Task: estimate the r²SCAN+rVV10 result for the etch step (*O)2SiF2 + Cl(g) → (*O)SiClF2 + *O• (Cl• breaking the Si-O back bond, from the Si side; once the site has reacted with 1 HF) on amorphous SiO2 surface with an F coverage of 4.1 nm⁻² (at a site where one Si atom starts bonded to F at 1.56, F at 1.57, O at 1.60, O at 1.60 Å, 1.45 nm² cell) (remark: one patch of a glass that a learned potential made; one site of one small amorphous model; the surface is metastable, as it has a lower form).
Answer: transition-state Bader charge of the reacting Si atom 3.32 e, transition-state Bader charge of the reacting O atom -1.10 e and transition-state Bader charge of the reacting Cl atom -0.52 e